Computed values

HSE06 on r2SCAN+rVV10 geometries gives perovskite KTaO3 with 2 Nb for Ta in 8 formula units (one quasi-random cell, stress-free) (remark: not checked against measurements) an E_form from 0.75 perovskite-type KTaO3 and 0.25 perovskite-type KNbO3 of 9.1 meV per formula unit.